At the SCAN+rVV10 level, a neutral missing arsenic atom in Ga3AlP3As (space group #25) (32-atom cell) shows a total spin moment ms of the cell of 0.926 Bohr magnetons and a largest atomic spin magnetic moment of 0.112 Bohr magnetons.